DFT results

the gas-phase reaction ReCp(CO)2(CNMe) → ReCp(CO)(CNMe) + CO, CNMe: methyl isocyanide by PBE0-D3(BJ) → reactant Re-C distance to the leaving group 1.898 Å, total bond order to the leaving ligand (Wiberg-Mayer analysis) 1.20, relaxed force constant of the bond that breaks 406 N/m, total Bader charge of the departing ligand in the reactant complex -0.36 e, vertical electronic dissociation energy (unrelaxed fragments) 348 kJ mol⁻¹